Computed values

Compound  Symmetry  System  observed  Theory  Remark  Mean electron mass [m_e]
thortveitite-type Zn2P2O7  -  at a pressure of 3 GPa  -  r2SCAN  -  0.44
Mg5CdO6  C2/m, no. 12  +1.5% (001) biaxial strain, out-of-plane dimension fixed  -  PBEsol  -  0.30
HfZrO4  Pmmn, no. 59  -  -  GLLB-SC  -  1.19
GeSi7  R3m, no. 160  -  -  PBE  -  0.26
Li2ZrWO6  R3, no. 146  (0001)-plane biaxial strain: -4.5%  -  PBE  doubtful  1.75
quartz (SiO2)  P3221, no. 154  -  SiO2 (amorphous): electron mass = 0.5 m_e (film, tunnelling effective mass, thermally grown thin oxide, Fowler-Nordheim tunnelling)  r2SCAN  -  0.50
Ag3In2CoO6  C2/m, no. 12  -  -  r2SCAN  -  0.41
PbCaTi2O6  I-42m, no. 121  -  -  LDA  doubtful  0.82